{"compound": "C", "space_group": "Fd-3m, No. 227", "system": "Ge–O defect pair (Ge_C–O_C), charge -1, spin 1/2, about C1 symmetry, nucleus: O with 1 C at 1.31 Å and 1 Ge at 1.71 Å, part of the defect, 1.88 Å from the atom with the most spin", "method": "r²SCAN on HSE06 geometries", "remark": "in a test radical the isotropic part was over 25% off the all-electron value", "Fermi contact hyperfine coupling a_iso of ¹⁷O [MHz]": -212, "electron–nuclear dipolar coupling constant T for ¹⁷O (A∥ = A_iso + 2T) [MHz]": -11.2}